Computed values

4H-SiC (space group P63mc), B on Si's site, on the 2b site with 4 C neighbours at a mean 1.89 Å / DD-RSH-CAM / Δr(B) from the lattice site, q = 0: 0.30 Å